* FePd<sub>2</sub>Pt (#47): GGA-PBEsol volume per atom 14 Å³ per atom